Simulation summary

r2SCAN+rVV10//rev-vdW-DF2 predicts that solid Ga(C7H14NOS)3 (C7H14NOS has SMILES CC(C)N(C(=O)[S-])C(C)C) (molecular crystal, space group P-1, 2 formula units per primitive cell, hypothetical packing copied from the In analogue) (remark: the same calculation in rev-vdW-DF2 missed its lab check on differences between like compounds; the molecule's bonding changes as it leaves the crystal) has a sublimation energy excluding zero-point and thermal contributions of 176.8 kJ mol⁻¹ and a heat of sublimation at 298 K of 173.1 kJ mol⁻¹.

r²SCAN gives an In atom (with a share of the trapped electrons; neighbours O at 2.20, 2.21, 2.23 and 2.34 Å; nearest metal Ga at 2.82 Å; 4.95 Å from the defect) at an O vacancy holding one H (charge -1; as H on metal; the missing O was bonded to 2 In, 1 Ga and 1 Zn; nearest metals Zn at 2.0 Å, In at 2.2 Å, In at 2.3 Å, Ga at 2.5 Å and Ga at 3.3 Å) in amorphous multicomponent oxide with In, Ga and Zn cations in a mole ratio of 4:1:1 (remark: such values missed their lab check, which had only other elements; a learned potential made the glass; it may ionize in a larger cell; metals trap two of the electrons, and in HSE06 such forms are almost never as stable as charge +1) a C_Q (e²qQ/h) of ¹¹⁵In of 175 MHz and an asymmetry η_Q of the quadrupole coupling tensor of 0.65.

RPBE ΔSCF on r2SCAN+rVV10 geometries gives a surface Co atom (bonded to 9 Co, and to W of the adsorbate; level with the adsorbate-free surface's top heavy atom; one of 2 alike) beside the adsorbed product of the step W(CO)5* → W(CO)4* + CO* (earlier: W(CO)6 dissociates at its bond to CO) on bare Co(0001) (coverage 1.19 per nm²) (remark: its lab check passed, but had no case like this; the product may have lower forms; about the mean of a spin-split line) a Co 2p3/2 binding energy shift relative to the substrate peak of -0.05 eV.

optB86b-vdW on r2SCAN geometries gives V on Si's site in MoSi2 (I4/mmm) (rich limits set by the pure elements or spontaneous vacancies, ignoring other compounds) (remark: not checked against measurements; may not be converged with the cell's size) a solution energy of V under Mo-rich conditions, relative to bulk V of 1.13 eV and a solution energy of V under Si-rich conditions, relative to bulk V of 1.82 eV.

rev-vdW-DF2 gives a bilayer of GaSe-type Ga2SeTe (Se-Ga-Ga-Te from the bottom) in AbbA CbbC stacking (sites labeled bottom to top, uppercase for anions and lowercase for cations) (remark: not checked against measurements) a Δφ (electrostatic potential in vacuum, above minus below) of 644.9 mV, an in-plane rigid-layer mode frequency of 13.9 1/cm and an interlayer breathing mode of rigid layers of 22.1 1/cm.

PBEsol on HSE06 geometries predicts that a missing B atom next to C replacing N in cubic BN (charge -1, spin 1/2, about Cs symmetry, nucleus: B with 4 N at 1.52 to 1.59 Å, 1.52 Å from the atom with the most spin, mean of 2 alike, the lower in isotropic coupling's size of 2 such) has a ¹¹B Fermi contact term A_iso of -7.44 MHz, an A_dip(¹¹B) (A∥ = A_iso + 2A_dip) of 2.18 MHz, an e²qQ/h for ¹¹B of -0.56 MHz and a net unpaired spin inside the atomic Voronoi polyhedron of 0.004 electrons.

r2SCAN on HSE06 geometries gives N replacing O next to Li replacing Ga in β-Ga2O3 (C2/m, #12) (charge +1, spin 1, on the Ga site with 4 O at a mean 1.84 Å and the O site with 3 Ga at a mean 1.91 Å, about C1 symmetry, nucleus: Ga with 4 O at 1.80 to 1.99 Å, 2.74 Å from the atom with the most spin) (remark: the isotropic part lacks core polarization; in a test radical the isotropic part was over 25% off the all-electron value) a gallium-69 contact hyperfine constant of 73.6 MHz and a Ga-69 dipolar hyperfine constant A_dip (A∥ = A_iso + 2A_dip) of 7.18 MHz.

HSE06 on r2SCAN geometries predicts that S dopant on the Ge lattice site at the Shockley partial with 90° between its line and Burgers vector in Ge (Fd-3m, #227) (Burgers vector 1/6⟨112⟩, line along ⟨110⟩, glide plane (111), core structure: glide set, with the double-period reconstruction, one defect per 16.1 Å of line) (remark: not checked against measurements; an electronic state is unsure) has a thermodynamically stable defect charge state at the core, midgap Fermi level of 0.00 e, a most stable charge state in the bulk with the Fermi level at mid-gap of 1 e, a charge transition level ε(0/-1) at the dislocation core, relative to the bulk VBM of 0.54 eV, a (+2/+1) transition level above the bulk valence band maximum for the defect in bulk material of 0.33 eV and a (+1/0) transition level above the bulk valence band maximum for the defect in bulk material of 0.44 eV.

PBEsol ΔSCF on r2SCAN+rVV10 geometries gives a Nb atom (in Cl2Nb; bonded to 2 Cl, and to 4 W of the surface) of reacted NbCl5 (split into Cl2Nb (on W) and 3 × Cl (on W)) on pristine tungsten (110) substrate (adsorbed at an areal density of 0.88/nm²) (remark: not checked against measurements; other products may be lower; less sure for a transition metal in a compound) a XPS chemical shift of Nb 3d5/2 vs. Nb bonded to 5 Cl in NbCl5(g) (adsorbate-free surface work function added) of -5.97 eV.

PBEsol on HSE06 geometries predicts that N replacing O next to F replacing O in rutile SnO2 (P42/mnm, #136) (charge +1, spin 1/2, about C2v symmetry, nucleus: Sn with 5 O at 2.03 to 2.07 Å and 1 N at 2.15 Å, 2.15 Å from the atom with the most spin) (remark: the isotropic part lacks core polarization) has a Fermi contact term of the ¹¹⁹Sn hyperfine interaction of 238 MHz and an axial component b of the tin-119 hyperfine tensor (A∥ = A_iso + 2b) of 6.54 MHz.

PBEsol on HSE06 geometries gives Ba on Zr's site in monoclinic ZrO2 (P21/c) (charge -1, spin 1/2, about C1 symmetry, nucleus: Zr with 7 O at 2.05 to 2.23 Å, 2.19 Å from the atom with the most spin) (remark: this charge is never the stable one; the isotropic part is numerically unsure by about 3 MHz; the isotropic part lacks core polarization) an a_iso(⁹¹Zr) of 5.21 MHz.

optB86b-vdW gives a 6-layer stack of WS2 in AbA BcB CaC AbA BcB AbA stacking (sites labeled bottom to top, uppercase for anions and lowercase for cations) (remark: not checked against measurements) a unit-cell parameter frozen at the single-layer value of 3.168 Å, a Δφ (electrostatic potential in vacuum, above minus below) of -172.9 mV and an out-of-plane dipole moment per unit area P_2D (positive upward) of -1.531 pC/m.

HSE06 ΔSCF on r2SCAN geometries predicts that S on C's site next to interstitial O in 4H-SiC (P63mc) (4H polytype, charge 0, on the C site with 4 Si at 1.89 Å, atom: O with 3 Si at 1.74 to 1.77 Å, part of the defect) (remark: such values missed their lab check) has an O 1s core-level binding energy shift relative to substitutional O on the C site in charge state +2 of -4.19 eV.

r2SCAN+rVV10 gives the reaction O-H* + WF6 → O-WF5* + HF (first ligand exchange) on OH/H-terminated GaAs(110), with one OH per surface Ga and one H per surface As (1.35 nm² slab cell) (remark: not checked against measurements) an E_ads before reaction (negative = bound) of -1.19 eV, an overall reaction energy, from separated reactants to separated products of -0.75 eV, a ΔE_rxn from the separated reactants to the adsorbed products, prior to desorption of -1.51 eV and a desorption energy of the volatile product of 0.76 eV.

r2SCAN ΔSCF on r2SCAN+rVV10 geometries gives an O atom (in a molecule with no bond to the surface; bonded to C; accepting 2 H bonds from O) of intact adsorbed acetic acid on OH-terminated α-quartz SiO2(0001) with 9.7 OH nm⁻² as geminal silanols (adsorbed at an areal density of 0.70/nm²) (remark: not checked against measurements) a chemical shift ΔE_b of the oxygen 1s binding energy relative to oxygen bonded to carbon in AcOH vapour of 0.42 eV, an initial-state component of the O 1s binding energy shift with respect to O bound to C in gaseous AcOH of 1.53 eV and a screening contribution to the O 1s binding energy shift with respect to O bound to C in gaseous AcOH of -1.11 eV.

LDA on r2SCAN+rVV10 geometries gives a free-standing ZrO2 slab (parent phase: tetragonal P42/nmc, orientation: (101), cation layers: 6) (indices on the 3.6×3.6×5.2 Å cell, (1×2) cell, no passivation, 2 La_Zr and 1 V_O per 91 Å² supercell, dopants directly beneath the surface cation layer) (remark: not checked against measurements) a La solution energy with hexagonal La2O3 as reactant and monoclinic ZrO2 as product of -0.402 eV per La and a doping-induced change in the vacuum level difference (dopant-side surface minus opposite surface) of -0.78 eV.

LDA predicts that a parallel bilayer of MgCl2 on ZrS2 in AbC AbC stacking (sites lettered from the bottom, anions in capitals, strained to a common lattice) (remark: not checked against measurements) has a vertical separation between the closest atomic planes of neighboring layers of 2.897 Å, a Δφ (electrostatic potential in vacuum, above minus below) of 136.0 mV, an in-plane rigid-layer mode frequency of 21.8 1/cm and an interlayer breathing mode of rigid layers of 43.5 1/cm.

rev-vdW-DF2 gives an ordered monolayer of the phosphonic acid C18H39O3P (R-PO(OH)2 → RPO3H* + H*, R = octadecyl, H* on a surface anion) on unfunctionalized GaN(10-10) (3.04 × 10¹⁴ molecules/cm², 1 per cell) (remark: not checked against measurements; protons moved, so the layer isn't quite the equation's product) a per-molecule reaction energy ΔE_r (from the uncoated surface and gaseous reactant, ΔE_r < 0 favorable) of -6.50 eV and an energy change per unit area on reaction of the gas with the uncoated surface (negative if energy is released) of -19.8 eV/nm².

r2SCAN ΔSCF predicts that a Hf atom (bonded to 4 O at 2.02 to 2.18 Å and 1 C at 2.34 Å; 1.8 Å from the defect's centre; 2.4 Å into the monoclinic HfO2(001) from the electrode's outer plane) at an O vacancy (2.1 Å into the monoclinic HfO2(001) from the electrode's outer plane) in a stack of TaC(001)/monoclinic HfO2(001)/TaC(001) (remark: atoms' shifts narrowly missed their lab check; one small model of the interface; the stack has a lower, rebuilt form; atoms move off their sites; without the defect, a final state screened by an electron from the metal, up to 1 eV under the poorly screened one; a final state screened by an electron from the metal, up to 1 eV under the poorly screened one; the frozen core made Hf's shifts 21% too large in test molecules) has a defect-induced shift in the Hf 4f binding energy of the same atom of -0.30 eV.

r²SCAN predicts that cleavage on the (010) plane of TiSi2 (Cmcm) (C49 structure, axes a < c < b, cut between atomic planes 1.57 Å apart, with Si outermost on both sides) has a decohesion energy without relaxation at a separation of 0.15 Å beyond the equilibrium interplanar spacing of 0.122 J/m2, a decohesion energy without relaxation at a separation of 0.3 Å beyond the equilibrium interplanar spacing of 0.424 J/m2, a decohesion energy without relaxation at a separation of 0.45 Å beyond the equilibrium interplanar spacing of 0.822 J/m2, a decohesion energy without relaxation at a separation of 0.55 Å beyond the equilibrium interplanar spacing of 1.108 J/m2, a decohesion energy without relaxation at a separation of 0.6 Å beyond the equilibrium interplanar spacing of 1.252 J/m2 and a decohesion energy without relaxation at a separation of 0.8 Å beyond the equilibrium interplanar spacing of 1.805 J/m2.

r²SCAN gives hexagonal AlN (layered, basal planes fixed flat) with 12.5% Ca cation-site occupancy and a compensating N-site vacancy fraction of 4.17% (no applied stress, one SQS realization with cell contents Al42Ca6N46) (remark: the same calculation in HSE06 missed its lab check) a theoretical energy gap (counting any defect levels) of 0.69 eV.

ωB97M-V//ωB97X-D3(BJ) predicts that the gas-phase abstraction Ru(cymene)(tmm) + F → Ru(cyclo[C(CH(CH3)2)CHCHC(CH2)CHCH])(tmm) + HF (cymene: p-cymene, tmm: trimethylenemethane) (remark: this method missed its lab check on transition metals' reaction enthalpies) has a H(products) − H(reactants) at 298 K of -175.8 kJ mol⁻¹, a Gibbs free energy change for the reaction at 100 °C and 1 bar of -180.1 kJ mol⁻¹, a Gibbs free energy change for the reaction at 200 °C and 1 bar of -181.6 kJ mol⁻¹, a Gibbs free energy change for the reaction at 300 °C and 1 bar of -183.2 kJ mol⁻¹ and a Gibbs free energy change for the reaction at 400 °C and 1 bar of -184.9 kJ mol⁻¹.

HSE06 on r2SCAN geometries gives an O atom (bonded to 3 In and 1 Ga; 3.69 Å from the defect) at interstitial H (charge -1; as H on metal; nearest metals Ga at 1.7 Å, Zn at 2.2 Å, In at 2.2 Å, Zn at 2.8 Å and In at 3.1 Å) in amorphous In-Ga-Zn oxide (In:Ga:Zn = 1:1:2) (remark: such values missed their lab check; a learned potential made the glass; usually not the lowest form at this charge) a ¹⁷O QCC (C_Q) of 1.85 MHz.

HSE06 gives In_Si associated with H near the interface between SiO2 and Si(001), model 3 (3.4 Å deep in Si, measured from interface 1) (remark: one site in one model) a net spin moment, q = 0 of 0.00 μ_B.

r²SCAN gives a missing N atom next to B replacing Al in AlN (charge +3, Cs symmetry, local vibrational mode: the highest of 2) a harm. freq. of 977 1/cm and a mode wavenumber in the harmonic approximation (defect B as B-10 rather than B-11) of 1005 1/cm.

DD-RSH-CAM predicts that an interstitial K atom in Ge4Se3S (P-1, #2) (ordered alloy) (remark: this charge state isn't settled) has a closest potassium–sulfur distance, charge state +1 of 2.68 Å.

r2SCAN-D4//ωB97X-D3(BJ) gives the gas-phase dissociation Ti(CH2tBu)Cl3 → Ti(CH2tBu)Cl2 + Cl (remark: not checked against measurements) a 0 K bond dissociation energy of 4.53 eV.

detailed balance with unit sticking on optB88-vdW//rev-vdW-DF2 predicts that Al(C2H5)2Cl on Al/Cu-terminated θ-CuAl2(101) (remark: the same calculation in rev-vdW-DF2 missed its lab check on binding energies) has a desorption rate constant at 200 °C, log10(k/s⁻¹) of 1.5, a desorption rate constant at 300 °C, log10(k/s⁻¹) of 4.2 and a desorption rate constant at 400 °C, log10(k/s⁻¹) of 6.1.

B3LYP-D4/C-PCM with 12 explicit outer waters gives aqueous [Ge(C6H5O)(OH)5]²⁻ (octahedral, singlet, ligand bound by 1 phenolic O; ligand, in any protonation state: phenolate) a mean Ge–O(phenolic) bond length of 1.952 Å, a mean Ge–O(hydroxo) distance of 1.912 Å, a hydrogen-bond number N_HB (donor: solute, acceptor: outer waters) of 3 and a hydrogen-bond number N_HB (donor: outer waters, acceptor: solute) of 10.

DD-PBE0 on HSE06 geometries gives Co on Si's site in zinc-blende SiGe (F-43m) (an ordered alloy, charge 0, spin 1/2, about C3v symmetry, nucleus: Co with 4 Ge at 2.35 to 2.40 Å, part of the defect and with the most spin) (remark: not checked against measurements; may be spin-contaminated) a ⁵⁹Co nuclear quadrupole coupling constant of -51.5 MHz.

PBEsol ΔSCF on r2SCAN geometries predicts that La replacing Zr next to F replacing O in HfZrO4 (Pc, #7) (polar orthorhombic phase, Hf and Zr in alternate (001) planes, charge 0, on the O site with 2 Zr at 2.04 to 2.16 Å and 1 Hf at 2.13 Å, atom: O with 2 Hf at 2.11 to 2.23 Å, 1 Zr at 2.17 Å and 1 La at 2.39 Å, 2.4 Å from the defect) (remark: such values missed their lab check) has a ΔE_B(O 1s) relative to the same site in the perfect lattice of -0.29 eV and an O 1s core-level shift with respect to the site-averaged pristine bulk value of -0.07 eV.

rev-vdW-DF2 gives N2 adsorbed on Ru(0001) precovered with 2.9 tmm per nm² (1.02 nm² cell, tmm: trimethylenemethane) (remark: this method missed its lab check on clean surfaces) a surface binding energy of the adsorbate, E_b (negative if bound) of -0.43 eV and a coverage-induced change in adsorption energy from the clean surface (positive if weaker) of 0.31 eV.